Task: estimate the HISS result for Ti on Si's site near the interface of pseudomorphic Si0.75Ge0.25 on Si(001) (Si<sub>0.75</sub>Ge<sub>0.25</sub> side of interface 1, depth 2.1 Å, 4 Si first neighbours) (remark: one site in one model; shallow levels aren't counted).
Answer: charge state with minimum formation energy at the Si<sub>0.75</sub>Ge<sub>0.25</sub> VBM 0.00 e and equilibrium charge state with E<sub>F</sub> at the conduction band edge of Si<sub>0.75</sub>Ge<sub>0.25</sub> -1 e